Calculations on In3GaSe3S in Cm (at 2 GPa) with r2SCAN+D3(BJ) yield a mean atomic volume of 25.9 Å³/atom.

With PET-OMAD-S (machine-learned potential), we obtain for tetragonal ordered Sr1.5Ca0.5Mg in P4/mmm a mean atomic volume of 38.9 Å³/atom.